## amorphous oxide with a metal composition of In:Ga:Zn = 1:2:1, In atom (neighbours O at 2.16, 2.20, 2.22, 2.23 and 2.26 Å; H at 2.34 Å; nearest metal Zn at 3.14 Å; 1.89 Å from the defect) at an O vacancy holding one H (charge 0; as H on metal; the missing O was bonded to 1 In, 2 Ga and 1 Zn; nearest metals Ga at 1.8 Å, In at 1.9 Å, Zn at 2.6 Å, Ga at 2.6 Å and In at 3.6 Å)
LAK on r2SCAN geometries results
remark: a learned potential made the glass; this form is never the stable one in HSE06
net s spin on the atom (in its PAW sphere): 0.036 electrons
net p spin on the atom (in its PAW sphere): 0.038 electrons
net d spin on the atom (in its PAW sphere): 0.011 electrons

## non-crystalline InGaZnO<sub>4</sub>, O atom (neighbours Ga at 1.85 Å (which has 4 O), Ga at 1.85 Å (3 O), In at 2.14 Å (6 O); 2.84 Å from the defect) at an O vacancy holding one H (charge 0; as H on metal; the missing O was bonded to 1 In, 1 Ga and 2 Zn; nearest metals Ga at 2.0 Å, Zn at 2.2 Å, In at 2.3 Å, Zn at 2.4 Å and In at 3.5 Å)
HSE06 on r2SCAN geometries results
remark: a learned potential made the glass; it may ionize in a larger cell; this form is never the stable one in HSE06
net s spin on the atom (in its PAW sphere): 0.007 electrons
net p spin on the atom (in its PAW sphere): 0.038 electrons

## a-Ga-Zn-O (cation ratio Ga:Zn = 1:2), Zn atom (neighbours O at 1.94, 1.97, 1.99 and 2.02 Å; nearest metal Zn at 2.72 Å; 4.17 Å from the defect) at an O vacancy with one H 2.1 Å away (charge 0; as H on metal; the missing O was bonded to 1 Ga and 3 Zn; the metals nearest to the vacant site are Ga at 1.7 Å, Zn at 2.1 Å, Zn at 2.4 Å, Zn at 2.4 Å and Zn at 3.3 Å)
HSE06 on r2SCAN geometries results
remark: a learned potential made the glass; it may ionize in a larger cell; this form is never the stable one in HSE06
net s spin on the atom (in its PAW sphere): 0.006 electrons
net p spin on the atom (in its PAW sphere): 0.004 electrons
net d spin on the atom (in its PAW sphere): 0.001 electrons

## amorphous oxide with a metal composition of In:Ga:Zn = 4:2:3, In atom (neighbours O at 2.06, 2.07, 2.10, 2.15 and 2.34 Å; nearest metal Ga at 2.97 Å; 4.13 Å from the defect) at an O vacancy with one H 3.1 Å away (charge 0; as H on metal; the missing O was bonded to 1 In, 1 Ga and 2 Zn; the metals nearest to the vacant site are Zn at 1.9 Å, In at 2.2 Å, In at 2.4 Å, Ga at 2.7 Å and Ga at 3.4 Å)
HSE06 on r2SCAN geometries results
remark: a learned potential made the glass; it may ionize in a larger cell; this form is never the stable one in HSE06
net s spin on the atom (in its PAW sphere): 0.004 electrons
net p spin on the atom (in its PAW sphere): 0.003 electrons
net d spin on the atom (in its PAW sphere): 0.001 electrons

## a-Ga-Zn-O (cation ratio Ga:Zn = 1:1), O atom (neighbours Ga at 1.85 Å (which has 3 O), Ga at 1.87 Å (4 O), Zn at 1.94 Å (4 O); 2.4 Å from the defect) at an O vacancy with one H 3.2 Å away (charge 0; as H on metal; the missing O was bonded to 2 Ga and 1 Zn; the metals nearest to the vacant site are Ga at 1.6 Å, Zn at 1.7 Å, Zn at 2.6 Å, Ga at 3.1 Å and Ga at 3.2 Å)
LAK on r2SCAN geometries results
remark: a learned potential made the glass; this form is never the stable one in HSE06
net s spin on the atom (in its PAW sphere): 0.002 electrons
net p spin on the atom (in its PAW sphere): 0.039 electrons

## a-Ga-Zn-O (cation ratio Ga:Zn = 1:5), Zn atom (neighbours O at 1.93, 1.96 and 1.98 Å; H at 1.76 Å; nearest metal Ga at 2.97 Å; 1.76 Å from the defect) at an O vacancy holding one H (charge 0; as H on metal; the missing O was bonded to 2 Ga and 1 Zn; nearest metals Ga at 1.8 Å, Ga at 1.8 Å, Zn at 1.9 Å, Zn at 3.3 Å and Zn at 3.4 Å)
HSE06 on r2SCAN geometries results
remark: a learned potential made the glass; it may ionize in a larger cell; this form is never the stable one in HSE06
net s spin on the atom (in its PAW sphere): -0.001 electrons
net p spin on the atom (in its PAW sphere): 0.002 electrons
net d spin on the atom (in its PAW sphere): 0.009 electrons

## a-Ga-Zn-O (cation ratio Ga:Zn = 5:1), O atom (neighbours Ga at 1.89 Å (which has 5 O), Ga at 1.91 Å (3 O), Ga at 2.03 Å (5 O), Zn at 2.38 Å (5 O); 2.5 Å from the defect) at an O vacancy with two H 2.3 and 2.4 Å away (charge +1; as H2; the missing O was bonded to 3 Ga; the metals nearest to the vacant site are Ga at 1.7 Å, Ga at 2.6 Å, Ga at 2.8 Å, Ga at 2.9 Å and Ga at 3.4 Å)
HSE06 on r2SCAN geometries results
remark: a learned potential made the glass; this form is never the stable one in HSE06
net s spin on the atom (in its PAW sphere): 0.007 electrons
net p spin on the atom (in its PAW sphere): 0.047 electrons

## a-Ga-Zn-O (cation ratio Ga:Zn = 2:1), Ga atom (neighbours O at 1.87, 1.88 and 1.93 Å; nearest metal Zn at 2.83 Å; 1.86 Å from the defect) with the most spin in its sphere at an O vacancy (charge +1; the missing O was bonded to 2 Ga and 1 Zn; nearest metals Ga at 1.9 Å, Zn at 2.2 Å, Ga at 2.7 Å, Ga at 3.1 Å and Ga at 3.3 Å)
DFT-r2SCAN results
remark: a learned potential made the glass; this form is never the stable one in HSE06
net s spin on the atom (in its PAW sphere): 0.145 electrons
net p spin on the atom (in its PAW sphere): 0.107 electrons
net d spin on the atom (in its PAW sphere): 0.003 electrons

## a-In-Ga-O (cation ratio In:Ga = 1:2), O atom (neighbours Ga at 1.79 Å (which has 4 O), In at 2.06 Å (4 O), In at 2.19 Å (6 O); 2.96 Å from the defect) at an O vacancy (charge +1; the missing O was bonded to 1 In and 2 Ga; nearest metals Ga at 2.0 Å, In at 2.0 Å, Ga at 2.5 Å, Ga at 3.0 Å and Ga at 3.4 Å)
DFT-r2SCAN results
remark: a learned potential made the glass; this form is never the stable one in HSE06
net s spin on the atom (in its PAW sphere): 0.007 electrons
net p spin on the atom (in its PAW sphere): 0.048 electrons

## amorphous In-Ga-Zn oxide (In:Ga:Zn = 3:2:1), O atom (neighbours Ga at 1.82 Å (which has 3 O), In at 2.15 Å (5 O), In at 2.20 Å (6 O); 3.65 Å from the defect) at an O vacancy holding one H (charge 0; as H on metal; the missing O was bonded to 1 In, 1 Ga and 2 Zn; nearest metals Zn at 1.9 Å, Ga at 1.9 Å, Zn at 2.4 Å, In at 2.4 Å and Ga at 2.6 Å)
DFT-r2SCAN results
remark: a learned potential made the glass; this form is never the stable one in HSE06
net s spin on the atom (in its PAW sphere): 0.003 electrons
net p spin on the atom (in its PAW sphere): 0.062 electrons

## amorphous In2O3, O atom (neighbours In at 2.21 Å (which has 6 O), In at 2.28 Å (6 O), In at 2.30 Å (5 O), In at 2.32 Å (4 O); 2.46 Å from the defect) at an O vacancy with one H 3.3 Å away (charge 0; as H on metal; the missing O was bonded to 3 In; the metals nearest to the vacant site are In at 1.6 Å, In at 2.1 Å, In at 2.4 Å, In at 3.1 Å and In at 3.8 Å)
LAK on r2SCAN geometries results
remark: a learned potential made the glass; this form is never the stable one in HSE06
net s spin on the atom (in its PAW sphere): 0.005 electrons
net p spin on the atom (in its PAW sphere): 0.057 electrons

## amorphous oxide with a metal composition of In:Ga:Zn = 1:4:1, Ga atom (neighbours O at 1.87, 1.90 and 1.90 Å; nearest metal Ga at 3.03 Å; 1.72 Å from the defect) with the most spin in its sphere at an O vacancy with one H 2.3 Å away (charge 0; as H on metal; the missing O was bonded to 1 In and 2 Ga; the metals nearest to the vacant site are Ga at 1.7 Å, Ga at 2.0 Å, In at 2.2 Å, Zn at 3.1 Å and Ga at 3.2 Å)
LAK on r2SCAN geometries results
remark: a learned potential made the glass; this form is never the stable one in HSE06
net s spin on the atom (in its PAW sphere): 0.157 electrons
net p spin on the atom (in its PAW sphere): 0.121 electrons
net d spin on the atom (in its PAW sphere): 0.004 electrons

## amorphous oxide with a metal composition of In:Ga:Zn = 4:1:1, O atom (neighbours Ga at 1.83 Å (which has 3 O), In at 2.16 Å (5 O), In at 2.20 Å (6 O); 4.43 Å from the defect) at an O vacancy holding one H (charge 0; as H on metal; the missing O was bonded to 3 In; nearest metals In at 1.9 Å, In at 2.3 Å, In at 2.8 Å, In at 3.1 Å and Ga at 3.1 Å)
HSE06 on r2SCAN geometries results
remark: a learned potential made the glass; the structure isn't a minimum in HSE06; this form is never the stable one in HSE06
net s spin on the atom (in its PAW sphere): 0.006 electrons
net p spin on the atom (in its PAW sphere): 0.073 electrons

## amorphous oxide with a metal composition of In:Ga:Zn = 2:3:1, In atom (neighbours O at 2.11, 2.16, 2.17, 2.17, 2.27 and 2.36 Å; nearest metal In at 3.02 Å; 4.2 Å from the defect) at an O vacancy holding one H (charge 0; as H on metal; the missing O was bonded to 1 In and 2 Ga; nearest metals Ga at 1.7 Å, In at 2.2 Å, Ga at 2.4 Å, Ga at 3.4 Å and Ga at 3.8 Å)
HSE06 on r2SCAN geometries results
remark: a learned potential made the glass; this form is never the stable one in HSE06
net s spin on the atom (in its PAW sphere): 0.003 electrons
net p spin on the atom (in its PAW sphere): 0.002 electrons
net d spin on the atom (in its PAW sphere): 0.001 electrons

## a-In-Zn-O (cation ratio In:Zn = 1:3), O atom (neighbours Zn at 1.88 Å (which has 3 O), Zn at 1.92 Å (4 O), Zn at 1.98 Å (4 O); 3.53 Å from the defect) at an O vacancy holding one H (charge 0; as H on metal; the missing O was bonded to 1 In and 3 Zn; nearest metals Zn at 1.6 Å, In at 2.1 Å, Zn at 2.1 Å, Zn at 2.1 Å and Zn at 3.1 Å)
LAK on r2SCAN geometries results
remark: a learned potential made the glass; it may ionize in a larger cell; this form is never the stable one in HSE06
net s spin on the atom (in its PAW sphere): 0.004 electrons
net p spin on the atom (in its PAW sphere): 0.048 electrons

## amorphous In-Ga-Zn oxide (In:Ga:Zn = 3:1:1), O atom (neighbours Ga at 1.96 Å (which has 3 O), In at 2.15 Å (4 O), In at 2.23 Å (5 O), In at 2.35 Å (6 O); 2.56 Å from the defect) at an O vacancy with one H 2.4 Å away (charge 0; as H on metal; the missing O was bonded to 3 In and 1 Ga; the metals nearest to the vacant site are Ga at 1.6 Å, In at 2.3 Å, In at 2.5 Å, In at 3.6 Å and Ga at 3.8 Å)
DFT-r2SCAN results
remark: a learned potential made the glass; it may ionize in a larger cell; this form is never the stable one in HSE06
net s spin on the atom (in its PAW sphere): 0.013 electrons
net p spin on the atom (in its PAW sphere): 0.057 electrons

## amorphous In-Ga-Zn oxide (In:Ga:Zn = 2:1:2), O atom (neighbours In at 2.12 Å (which has 5 O), In at 2.13 Å (5 O), In at 2.27 Å (4 O); 4.45 Å from the defect) at an O vacancy holding one H (charge 0; as H on metal; the missing O was bonded to 1 In and 3 Zn; nearest metals Zn at 1.8 Å, Zn at 2.3 Å, Zn at 2.3 Å, In at 3.1 Å and Zn at 3.6 Å)
HSE06 on r2SCAN geometries results
remark: a learned potential made the glass; this form is never the stable one in HSE06
net s spin on the atom (in its PAW sphere): 0.008 electrons
net p spin on the atom (in its PAW sphere): 0.067 electrons

## amorphous oxide with a metal composition of In:Ga:Zn = 1:1:4, Zn atom (neighbours O at 1.95, 1.97 and 1.97 Å; nearest metal Zn at 2.72 Å; 2.11 Å from the defect) at an O vacancy (charge +1; the missing O was bonded to 4 Zn; nearest metals Zn at 1.8 Å, Zn at 2.1 Å, Zn at 3.1 Å, Zn at 3.2 Å and In at 3.4 Å)
HSE06 on r2SCAN geometries results
remark: a learned potential made the glass; it may ionize in a larger cell; this form is never the stable one in HSE06
net s spin on the atom (in its PAW sphere): 0.061 electrons
net p spin on the atom (in its PAW sphere): 0.052 electrons
net d spin on the atom (in its PAW sphere): 0.003 electrons

## a-In-Ga-O (cation ratio In:Ga = 1:5), H atom (neighbours Ga at 1.63 Å (which has 3 O), In at 2.36 Å (5 O); nearest O at 2.60 and 2.65 Å) at an O vacancy holding one H (charge 0; as H on metal; the missing O was bonded to 1 In and 2 Ga; nearest metals Ga at 1.8 Å, Ga at 2.2 Å, In at 2.2 Å, Ga at 2.9 Å and Ga at 3.3 Å)
DFT-r2SCAN results
remark: a learned potential made the glass; it may ionize in a larger cell; this form is never the stable one in HSE06
net s spin on the atom (in its PAW sphere): 0.001 electrons

## amorphous In-Ga-Zn oxide (In:Ga:Zn = 1:1:2), O atom (neighbours In at 2.12 Å (which has 4 O), In at 2.16 Å (5 O), In at 2.32 Å (5 O), In at 2.40 Å (6 O); 2.87 Å from the defect) at an O vacancy with one H 4.3 Å away (charge 0; as H on metal; the missing O was bonded to 2 In and 2 Zn; the metals nearest to the vacant site are Zn at 1.9 Å, In at 2.1 Å, Zn at 2.2 Å, Zn at 2.6 Å and Zn at 3.2 Å)
LAK on r2SCAN geometries results
remark: a learned potential made the glass; it may ionize in a larger cell; this form is never the stable one in HSE06
net s spin on the atom (in its PAW sphere): 0.005 electrons
net p spin on the atom (in its PAW sphere): 0.045 electrons

## amorphous oxide with a metal composition of In:Ga:Zn = 5:1:6, O atom (neighbours In at 2.12 Å (which has 4 O), In at 2.26 Å (4 O), In at 2.30 Å (6 O), In at 2.43 Å (6 O); 2.53 Å from the defect) at an O vacancy holding one H (charge 0; as H on metal; the missing O was bonded to 2 In and 2 Zn; nearest metals Zn at 1.9 Å, In at 2.0 Å, In at 2.0 Å, Zn at 2.3 Å and Zn at 3.1 Å)
LAK on r2SCAN geometries results
remark: a learned potential made the glass; it may ionize in a larger cell; this form is never the stable one in HSE06
net s spin on the atom (in its PAW sphere): 0.004 electrons
net p spin on the atom (in its PAW sphere): 0.053 electrons

## a-In-Zn-O (cation ratio In:Zn = 1:5), H atom (neighbours Zn at 1.69 Å (which has 3 O), Zn at 1.76 Å (4 O); nearest O at 2.41 and 2.55 Å) at an O vacancy with one H 2.7 Å away (charge 0; as H on metal; the missing O was bonded to 1 In and 2 Zn; the metals nearest to the vacant site are In at 1.7 Å, Zn at 2.2 Å, Zn at 2.5 Å, Zn at 2.6 Å and Zn at 3.1 Å)
HSE06 on r2SCAN geometries results
remark: a learned potential made the glass; this form is never the stable one in HSE06
net s spin on the atom (in its PAW sphere): 0.015 electrons

## non-crystalline Ga<sub>2</sub>O<sub>3</sub>, O atom (neighbours Ga at 1.85 Å (which has 4 O), Ga at 1.88 Å (4 O), Ga at 1.88 Å (2 O); 2.6 Å from the defect) at an O vacancy holding one H (charge 0; as H on metal; the missing O was bonded to 3 Ga; nearest metals Ga at 1.9 Å, Ga at 2.2 Å, Ga at 2.3 Å, Ga at 3.0 Å and Ga at 3.5 Å)
DFT-r2SCAN results
remark: a learned potential made the glass; this form is never the stable one in HSE06
net s spin on the atom (in its PAW sphere): 0.009 electrons
net p spin on the atom (in its PAW sphere): 0.046 electrons

## amorphous oxide with a metal composition of In:Ga:Zn = 1:3:6, O atom (neighbours Zn at 1.95 Å (which has 4 O), Zn at 2.00 Å (4 O), Zn at 2.11 Å (4 O), In at 2.52 Å (4 O); 4.33 Å from the defect) at an O vacancy holding one H (charge 0; as H on metal; the missing O was bonded to 1 In, 1 Ga and 2 Zn; nearest metals Ga at 1.9 Å, Zn at 2.0 Å, Zn at 2.3 Å, In at 2.8 Å and Ga at 3.6 Å)
LAK on r2SCAN geometries results
remark: a learned potential made the glass; it may ionize in a larger cell; this form is never the stable one in HSE06
net s spin on the atom (in its PAW sphere): 0.016 electrons
net p spin on the atom (in its PAW sphere): 0.079 electrons